Calculated properties

optPBE-vdW predicts that Mg₂Ag₂Ga₂SeS₅ (P1) has a mixing enthalpy with respect to Cm MgAgGaSe₃ and Cm MgAgGaS₃ of -4.432 meV/atom.